Simulation summary

crystal	space group	system	theory	result
cubic In3AlAs4	P-43m	vanadium incorporated on the indium sublattice, an ordered alloy	r²SCAN+rVV10	Bader charge on V for defect charge state q = +1 1.28 e; Bader charge on V for defect charge state q = 0 1.25 e
alpha-arsenic tritelluride	C2/m	vanadium incorporated on the arsenic sublattice, on the 4i site with 6 Te neighbours at a mean 2.87 Å	r²SCAN+rVV10	Bader charge on V for defect charge state q = 0 1.17 e; Bader charge on V for defect charge state q = -1 1.07 e
cubic Al8SbAs7	F-43m	vanadium incorporated on the aluminum sublattice, an ordered alloy, on the 16e site with 3 As + 1 Sb neighbours at a mean 2.49 Å	r²SCAN	Bader charge on V for defect charge state q = +1 1.21 e; Bader charge on V for defect charge state q = 0 1.18 e